| crystal | case | theory | remark | result |
|---|---|---|---|---|
| amorphous Si2N2O with 1.7 NH2, 3.4 OH and 3.4 NH per nm² | recoil ejection of OH from the surface, kick along the outward normal to the group OH as a whole, which has 1 O-Si bond to the surface and whose O lies 1.02 Å below the highest atom, 1.18 nm² cell at 0 K, one trajectory after a recoil of 7.624 eV | r2SCAN molecular dynamics | a learned potential made the glass | Δz of OH at 5.84 fs 0.52 angstrom; Δz of OH at 12.97 fs 1.06 angstrom; Δz of OH at 20.83 fs 1.53 angstrom; Δz of OH at 31.49 fs 2.02 angstrom; Δz of OH at 44.96 fs 2.51 angstrom; Δz of OH at 62.96 fs 3.04 angstrom |
| hydroxylated α-Al2O3(0001), with 15.3 bridging OH per nm² | recoil ejection of OH from the surface, kick along the outward normal to the group OH as a whole, which has 2 O-Al bonds to the surface and whose O lies 0.86 Å below the highest atom, 1.37 nm² cell at 0 K, one trajectory after a recoil of 8.56 eV | r2SCAN molecular dynamics | the fragment may still share charge with the slab where its flight was stopped | Δz of OH at 49.03 fs 3.54 angstrom; Δz of OH at 57.86 fs 4.00 angstrom |